With r²SCAN+rVV10, we obtain for the reaction Mg-O + H2 → Mg-H + H-O of one molecule with one Mg-O bond in a-MgSiO<sub>3</sub> (one site picked for a low TS, d(Mg–O) = 1.91 Å, CN(attacked Mg) = 5 O, CN(leaving O) = 1 Si + 2 Mg, angles to the bond at O = 88°, 170°) (remark: this method missed its lab check on reaction energies; a learned potential made the glass; other bonds change too; the search is unsure in glasses with a metal; the attacked bond doesn't fully break) a change in Gibbs free energy on reaction at 1 bar per gaseous species and 25 °C of 1.66 eV, a change in Gibbs free energy on reaction at 1 bar per gaseous species and 400 °C of 2.13 eV and a change in Gibbs free energy on reaction at 1 bar per gaseous species and 900 °C of 2.76 eV.

With DFT-HSE06, we obtain for a Si atom (bonded to 1 H at 1.48 Å, 2 Si at 2.33 Å and 1 Ge at 2.38 Å; bonded to the added H; 1.6 Å into the Si0.75Ge0.25 from the Si0.75Ge0.25/SiO2 interface at the channel's upper face) at a Si vacancy with added 3 H (charge +1; 2.9 Å into the Si0.75Ge0.25 from the Si0.75Ge0.25/SiO2 interface at the channel's upper face) in a stack of HfO2/SiO2 on Si0.75Ge0.25(001) strained to Si (remark: one small model of the interface; the alloy is an ordered stand-in) an IAO-derived net atomic charge q(Si) in the ground state of 0.05 e.

Calculations on La on Al's site next to a vacancy of O in alpha-Al2O3 [R-3c] (charge +1, spin 1/2, about C1 symmetry, nucleus: La with 10 O at 2.15 to 3.00 Å, part of the defect, 2.99 Å from the atom with the most spin) with PBEsol on HSE06 geometries yield a spin density integrated over the atom's Voronoi cell of 0.217 electrons.

Calculations on an ordered monolayer of the thiol C12H26S (R-SH → RS* + H*, R = dodecyl, H* on a surface anion) on bare tetragonal SrTiO3(001), TiO2-ended (Γ = 4.95 molecules nm⁻², 3/cell) with optB88-vdW on rev-vdW-DF2 geometries (remark: this kind of calculation missed its lab check; such changes were mostly too negative; protons moved, so the layer isn't quite the equation's product) yield a ΔΦ (vacuum level shift, no band bending) of -0.37 eV.